Simulation summary

compound; space group; case; theory; remark; result
ZrNb3C2N2; P3m1; neutral C vacancy (next to 3 Nb and 3 Zr), 32-atom cell; r2SCAN meta-GGA; -; "mean outward displacement of first-shell atoms from the defect site 0.044 Å; maximum atomic displacement in the host lattice 0.059 Å"
orthorhombic In2Ga3AlSb6; #25; -; DFT (PBEsol); -; "cell length a 4.420 Å; unit-cell edge length b 13.29 Å; c-axis lattice parameter 6.268 Å"
Y2CdS4; I41/amd; In substituting for Cd, 1 in 4; MACE-MPA-0+D3(BJ) (machine-learned potential); -; energy of substitution 0.44 eV
monoclinic ordered Mg0.375Zn0.25Cd0.375S; #6; -; DFT-LDA; -; average electron effective mass 0.18 m_e
orthorhombic CdHgZnTe3 (010) surface; #44; 4.5 Å film; r2SCAN meta-GGA; -; CBM depth below vacuum 3.57 eV
cubic RhAl3 (111) surface; #221; 6.7 Å film; SevenNet-l3i5 (machine-learned potential); -; E_surf 0.72 J m⁻²
orthorhombic LiBiCl2Br2; #65; isolated sheet, 2 layers; PBE+D3(BJ); -; "average nearest-neighbour interatomic distance 2.664 Å; out-of-plane distance between the outermost atoms 9.173 Å; average interlayer distance d 5.005 Å"
TiSTe; -; neutral Ti-on-Te antisite in a sheet, under +1% of biaxial strain in its plane, 36-atom cell, from the pure elements; r2SCAN meta-GGA; doubtful: it includes the strain energy of another functional's geometry; ΔEf 2.73 eV
alpha-silver(II) fluoride; -; isolated sheet, 2 layers; vdW-DF; -; cleavage energy Ecl 0.61 J m⁻²
antifluorite potassium hexachloroplatinate (110) surface; #225; 6.9 Å film; PBE0@PBE; -; CBM depth below vacuum 4.22 eV
SnC2SiO8; Imm2; -; DFT (PBEsol); -; volume 11.5 A^3/atom
tetragonal La2Sb (100) surface; #139; 4.7 Å film; r2SCAN meta-GGA; -; WF 2.75 eV
hexagonal diamond Si; P63/mmc; (10-11) surface, 10.3 Å film, hydrogen-capped; PW91; -; CBM depth below vacuum 3.84 eV
orthorhombic KCO2 (010) surface; #55; 16.6 Å film; MACE-MPA-0 (machine-learned potential); -; E_surf 1.13 J m⁻²
alpha-Ta2C; P-3m1; (10-10) surface, 8.0 Å film; DFT (PBE); doubtful: it includes the strain energy of another functional's geometry; E_surf 3.78 J m⁻²
high-temperature tetragonal niobium oxyphosphate; -; -; LAK; -; average electron effective mass 1.78 m_e